DFT results

BAl₃P₃As (P3m1, no. 156) | r²SCAN+D3(BJ) | hole effective mass m_h* harmonically averaged over directions 0.354 m₀